| Formula | Space group | Case | Functional | Remark | Result |
|---|---|---|---|---|---|
| MeOH adsorbed on β-Si3N4(0001) with 6.0 NH2 and 6.0 NH per nm² | - | coverage 0.67 per nm², intact | r2SCAN+rVV10 | not checked against measurements | ΔE_ads (negative means binding) -0.53 eV |
| iridium | Fm-3m | O diffusing interstitially, P_H2O = P_H2 = 1 bar, hypothetical dilute solution with compound formation suppressed | r2SCAN + harmonic transition-state theory | this method missed its lab check on diffusivities | log10 permeability in atoms/(m·s) at 100 °C -75.1; log10 permeability in atoms/(m·s) at 400 °C -32.5; log10 permeability in atoms/(m·s) at 800 °C -12.6 |
| reaction Ni(dmap)2* → Ni(CH3N(CH3)CHCH(CH3)O)(dmap)* + H* on Ni/Si-terminated NiSi(111) precovered with 2.6 Si per nm² | - | 1.54 nm² cell, dmap: 1-dimethylamino-2-propoxide | rev-vdW-DF2 | this method missed its lab check on clean surfaces' barriers | forward activation barrier from the adsorbed reactant 2.17 eV; ETS − E(gas-phase reactant) 0.33 eV |
| carbon(10-10) surface | P63/mmc | graphitic structure, 17.0 Å slab, relaxed in the 1×1 cell, a cut that shares one atomic plane's atoms between the two sides, for the C atom 1.23 Å below the outermost atom | r2SCAN+rVV10 | may depend on the slab's thickness; r2SCAN probably overstates the clean faces' magnetism | outward displacement from the ideal bulk position -0.03 Å; lateral atomic relaxation from the bulk-truncated position 0.02 Å; Bader effective charge Q -0.03 e; minimum C-C distance 1.422 Å |
| gaseous AuMe(PF3) | - | name: methyl(trifluorophosphine)gold | ωB97M-V without VV10//ωB97X-D3(BJ) | - | net dipole moment 1.74 D |
| carborundum | F-43m | B_Si at the (110) APB, after in-plane rigid-body translation from the ideal configuration, in the -1 charge state | r²SCAN | not checked against measurements; the reference site may not be converged | segregation energy at the site closest to the fault plane (negative = bound) -0.657 eV |
| a-In2O3 | - | In atom (bonded to 6 O; 2.51 Å from the defect) at interstitial H (charge -1; as H on metal; nearest metals In at 1.8 Å, In at 2.0 Å, In at 2.5 Å, In at 3.3 Å and In at 3.7 Å) | LAK on r2SCAN geometries | such values missed their lab check, which had only other elements; a learned potential made the glass; usually not the lowest form at this charge; the sign means little, as η is near 1 | QCC C_Q for In-115 -201 MHz |
| diamond-cubic germanium | Fd-3m | O substitutional (O_Ge), using measured cell parameters, net charge 0 | r²SCAN | such values missed their lab check; one k-point can split like atoms by about 0.3 eV | initial-state Ge 2p BE shift vs. the perfect crystal (avg. of 2 atoms, 1.9 Å from defect center) 0.41 eV; initial-state Ge 2p BE shift vs. the perfect crystal (avg. of 2 atoms, 2.9 Å from defect center) 0.21 eV; initial-state Ge 2p BE shift vs. the perfect crystal (avg. of 4 atoms, 3.4 Å from defect center) -0.11 eV; average initial-state Ge 2p core-level shift (CLS, binding-energy scale) from pristine bulk for 2 atoms in the shell 3.9 Å from the defect center, lower in value of the shell's 2 environments -0.08 eV; Ge 2p BE(defective) − BE(pristine), initial state only, 4-atom mean for the higher-valued of 2 kinds of site at 3.9 Å from the defect centre 0.15 eV; Ge 2p binding energy shift relative to defect-free bulk in the initial-state approximation (single atom 4.4 Å from the defect centre) -0.02 eV |
| bare W(110) | - | tetrakis(tert-butoxo)hafnium adsorbed on a full inhibitor layer of acetylacetone (enol) (bound by Hacac → C5H7O2* + ½ H2; 2.7 per nm²), less one molecule per cell,, 1.48 nm² cell | transition-state theory on rev-vdW-DF2//r2SCAN+rVV10 | not checked against measurements; its electronic state is in doubt; with estimated vibrations | decadic logarithm of the molecular desorption rate constant in s⁻¹ at 150 °C 11.7 |
| BaMg2Ge2 | I4/mmm | r2SCAN structure | HSE06 + Boltzmann transport with a constant mean free path | the same calculation in r2SCAN missed its lab check; the mean Hall coefficient's sign depends on the scattering that is assumed | ordinary Hall effect (OHE) coefficient in a weak a-axis magnetic field at 295 K (negative for electrons) 7.50 ×10⁻¹⁰ m³/C; initial slope dρ_H/dB of the ordinary Hall resistivity at 295 K for B ∥ c (negative if electron-like) -11.5 ×10⁻¹⁰ m³/C; ordinary ⟨RH⟩ (295 K, B → 0, orientation average) 1.15 ×10⁻¹⁰ m³/C |
| indium gallium zinc oxide | P2/m | antisite Zn on the Ga sublattice (Zn_Ga), Ga and Zn ordered in rows, charge +1, spin 1, about Cs symmetry, nucleus: Zn with 4 O at 1.94 to 1.99 Å, 2.47 Å from the atom with the most spin, mean of 2 alike | HSE | the isotropic part lacks core polarization | isotropic hyperfine coupling constant of ⁶⁷Zn -12.6 MHz; axial hyperfine parameter b(⁶⁷Zn) (where A∥ = a + 2b) 1.45 MHz |
| gaseous (CH3)2SiOSi(CH3)2OSi(CH3)3 | - | - | ωB97M-V//ωB97X-D3(BJ) | not checked against measurements | IP_ad 5.41 eV |
| gaseous GaH3(AsH3)⁺ | - | doublet, cation of: (arsine)trihydridogallium | ωB97X-D3(BJ) | - | maximum Hirshfeld spin population (α − β) of one monoatomic hydrogen ligand on the central gallium 0.31; Hirshfeld spin population on the arsine ligand 0.02 |
| single gas-phase pair of neutral Cl and Sr atoms | - | stationary Cl atom bombarded by Sr at the stated lab energy, classical treatment, repulsive wall only, lowest state found | scalar-relativistic r2SCAN | not checked against measurements | −(1/N)(dE/dx)_n at E = 347 eV 605 eV Å²; −(1/N)(dE/dx)_n at E = 1041 eV 1060 eV Å²; −(1/N)(dE/dx)_n at E = 3472 eV 1670 eV Å²; −(1/N)(dE/dx)_n at E = 10415 eV 2400 eV Å² |
| Mn in fcc Cu at the Σ = 11 symmetric tilt boundary, GB plane (332), rotation axis [1-10] | - | area per solute atom of 1.20 nm² | GGA-PBEsol | the same calculation in r2SCAN missed its lab check | E_seg at the most favorable segregation site, relative to a substitutional site in bulk Cu (negative if bound) -0.15 eV |
| CsCl-type RuSi(110) slab with one In-for-Ru substitution 2.2 Å below its Ru/Si-terminated surface | - | - | r2SCAN+rVV10 on rescaled rev-vdW-DF2 geometries | the same calculation in rev-vdW-DF2 missed its lab check on pure metals | substitution energy E_sub with InH3 gas minus 3/2 H2 as the In reservoir and solid Ru as the Ru reservoir 1.69 eV; segregation energy ΔE_seg referenced to a like site 4.2 Å beneath the surface (negative values favour this site) -1.07 eV |
| zinc-blende GaSb | F-43m | Mg on Ga's site, charge -1, no free-carrier scattering, 1e20 defects/cm³ | HSE06 (partly with r2SCAN force constants) + T-matrix and Boltzmann transport | the same calculation in r2SCAN missed its lab check on dopants that give free carriers | lattice thermal conductivity at room temperature with defect scattering from the mass difference only 36.8 W/(m·K) |
| a-SiO2 with an OH site density of 4.1 sites/nm² | - | (cyclopentadienyl)tris(dimethylamido)hafnium adsorbed on a full inhibitor layer of butyltrihydroxysilane (bound by Si(nBu)(OH)3 + H* → SiC4H11O2* + H2O; 2.8 per nm²), less one molecule per cell,, simulation cell cross-section 1.45 nm² | transition-state theory on ωB97M-V//r2SCAN+rVV10 | not checked against measurements; a better pose may have been missed; one patch of a glass that a learned potential made; the slab has a lower form; with estimated vibrations | Arrhenius activation energy Ea,des for desorption of the intact molecule, T = 250 °C 0.83 eV; decadic logarithm of the molecular desorption rate constant in s⁻¹ at 150 °C 9.2; decadic logarithm of the molecular desorption rate constant in s⁻¹ at 250 °C 11.1; decadic logarithm of the molecular desorption rate constant in s⁻¹ at 350 °C 12.4 |
| gas-phase reaction Ag(iPr-fmd) → Ag + iPr-fmd | - | iPr-fmd: N,N'-diisopropylformamidinato | CCSD(T)//PBE0-D3(BJ) | not checked against measurements | ΔH_diss(298 K) of the bond 209.6 kJ/mol |
| a-HfO2 with an OH site density of 6.7 sites/nm² | - | reaction O-H* + Hf(NMe2)4 → O-Hf(NMe2)3* + HNMe2 (Hf(NMe2)4 = tetrakis(dimethylamido)hafnium) at a full inhibitor layer of bis(dimethylamino)dimethylsilane (bound by SiMe2(NMe2)2 + H* → SiC4H12N* + C2H7N; 1.7 per nm²), less one molecule per cell,, simulation cell cross-section 1.19 nm² | HSE06-D3(BJ)//r2SCAN+rVV10 | not checked against measurements; one patch of a glass that a learned potential made; other bonds change too | ΔETS (vs. separated reactants) -1.76 eV; inhibitor-induced shift in transition-state energy (inhibited minus uninhibited surface, each at its best site) 0.29 eV; final-state energy with products adsorbed, relative to reactants at infinite separation -2.23 eV; reaction energy including product desorption, relative to the separated reactants -2.17 eV |
| overall reaction RhH(PF3)4 (g) + 2 O2 (g) → Rh (s) + 4 POF3 (g) + 1/2 H2 (g) | - | - | RPBE//rev-vdW-DF2 | this method missed its lab check, putting depositions too far uphill | reaction energy from total electronic energies -8.74 eV; reaction Gibbs energy at 200 °C with all gaseous species at partial pressures of 1 bar -9.50 eV; reaction Gibbs energy at 300 °C with all gaseous species at partial pressures of 1 bar -9.65 eV; reaction Gibbs energy at 400 °C with all gaseous species at partial pressures of 1 bar -9.79 eV |
| Zn at the Σ9 (221)[1-10] symmetric tilt grain boundary in bcc Mo | - | most stable site, one solute atom per 0.89 nm² | r²SCAN | - | solute-to-nearest-Mo distance for the Zn solute 2.44 Å; Bader charge of the Zn solute -0.44 e; zinc solute atomic volume from Voronoi analysis 14.6 Å3 |
| the gas-phase dissociation GaHEt → GaH + C2H5 | - | - | B2GP-PLYP-D3(BJ)//ωB97X-D3(BJ) | not checked against measurements | 0 K bond dissociation energy 1.28 eV |
| amorphous multicomponent oxide with In, Ga and Zn cations in a mole ratio of 1:4:1 | - | O atom (neighbours Zn at 1.94 Å (which has 4 O), In at 2.04 Å (5 O), In at 2.11 Å (6 O); 2.64 Å from the defect) at interstitial H (charge -1; as H on metal; nearest metals Ga at 1.6 Å, Ga at 2.9 Å, Ga at 3.1 Å, In at 3.2 Å and In at 3.2 Å) | r2SCAN ΔSCF | not checked against measurements; a learned potential made the glass; usually not the lowest form at this charge; includes a lasting rearrangement of the glass; without the cell's charged background, about 0.2 eV higher per unit of positive charge | O 1s core-level binding energy shift relative to the O average in the defect-free film -0.79 eV |
| the gas-phase dissociation InH(OMe)2⁻ → InH(OMe)⁻ + OCH3 | - | - | ωB97M-V//ωB97X-D3(BJ) | not checked against measurements | energy of dissociation at 0 K 2.25 eV |
| B2CI5La4 | C2/m | crystal structure from r²SCAN, cell edges b, c, a in order of increasing length | HSE06 + Boltzmann transport with a constant mean free path | the same calculation in r2SCAN missed its lab check; without dispersion, so weakly bound layers or chains may lie too far apart; a component's sign depends on the scattering that is assumed; so anisotropic that a polycrystal's value can lie far from the mean; numerically unsure, as it hardly conducts in one direction | ordinary ⟨RH⟩ (295 K, B → 0, orientation average) 215 ×10⁻¹⁰ m³/C |
| reaction Ti(CH3)2(Cp)* → Ti(CH3)(Cp)* + CH3* on Al-terminated Al3Ti(110) | - | - | harmonic transition-state theory on optB88-vdW//rev-vdW-DF2 | the same calculation in rev-vdW-DF2 missed its lab check on barriers | log₁₀ of the forward rate constant kf (s⁻¹) at 200 °C 12.1; log₁₀ of the forward rate constant kf (s⁻¹) at 300 °C 12.2; log₁₀ of the forward rate constant kf (s⁻¹) at 400 °C 12.3; lg(k_rev/s⁻¹) at 300 °C, site-normalised, unit coverages 9.9 |
| Ag2AlSc | Fm-3m | - | r²SCAN | not checked against measurements | combined area of the spin-up and spin-down Fermi surfaces 21.6 Å⁻²; average carrier speed at the Fermi level 6.79 ×10⁵ m/s; electronic density of states at the Fermi energy, N(EF) 0.385 states/(eV atom) |
| amorphous In-Ga-Zn oxide (In:Ga:Zn = 3:1:1) | - | O atom (bonded to 2 In and 1 Ga at 1.81 to 2.14 Å), defect-free, quenched sample 2 | r2SCAN with semicore states | such values missed their lab check; a learned potential made the glass | ¹⁷O NMR quadrupolar coupling parameter C_Q 3.37 MHz |
| wurtzite AlN with B on 8.33% of the cation sites, with the dopants filling adjacent basal planes in turn | - | stress-free, Al44B4N48 cell | GGA-PBEsol | not checked against measurements | a lattice parameter 3.079 Å; lattice constant c 4.912 Å |
| gaseous BCl(OiPr) | - | name: chloro(isopropoxo)boron | ωB97M-V without VV10//ωB97X-D3(BJ) | - | net dipole moment 2.92 D |
| aqueous oxidation of the Si-Si bond of Si(OH)3-SiH2BH3⁻ (a cluster model of boron-doped silicon) by H2O2 | - | 3 additional explicit water molecules, 1 M etchant, stepwise oxidation | ωB97M-V/SMD//B3LYP-D4 | this method missed its lab check | G_rel of the reactant complex (RC) at 25 °C, with the infinitely separated reactants set to zero 21.7 kJ/mol; Gibbs activation energy ΔG‡ of TS1 measured from the separate reactants (2 H transfers with formation of the Si-O bond, 25 °C) 98.3 kJ/mol; free energy ΔG of the reaction intermediate referenced to infinitely separated reactants (adduct, 25 °C) 97.5 kJ/mol; ΔG(isolated reactants → TS2) at 25 °C (Si-O formation, Si-Si and O-O cleavage and 2 H transfers in TS2) 125.2 kJ/mol; ΔGPC relative to isolated reactants (T = 25 °C) -533.8 kJ/mol |